r2SCAN meta-GGA gives rhombohedral Ga3AlP3Sb (space group R3m) a density of 4.190 g/cm3, an average nearest-neighbor distance of 2.391 Å, a lattice parameter a of 3.977 Å, a lattice constant c of 39.12 Å and an average of the 4 shortest interatomic distances from the P site of 2.400 Å.
r2SCAN meta-GGA predicts that W4Nb3Mo (space group Cm) has a density of 13.95 g/cm3, an average nearest-neighbor distance of 2.756 Å, a lattice parameter a of 5.551 Å, a unit-cell parameter b of 9.065 Å, a lattice constant c of 5.569 Å and an angle β between the conventional lattice vectors a and c of 109.5 °.